Computed values

formula  symmetry  functional  heat of formation [eV/atom]
KLuF4  P4/mmm  r2SCAN  -3.94
BiZnPd2O6  Cccm  r2SCAN+rVV10  -0.95